At the HSE06 level, neutral V_Rh (site 2 of 5) in tetragonal AlCuRh14 [#123] (32-atom simulation cell) shows a N(E) within ~0.4 eV of EF of 0.847 states/eV per atom.